Calculated properties

[rVV10] ZrTaSe2Te2 in C2/m: density of states within about 0.4 eV of the Fermi level = 0.433 states/eV per atom
[PBEsol] MnB2TiO6 in R-3, neutral Li at an interstitial site, vs. pure elements, 40 atoms/cell: formation energy = 0.27 eV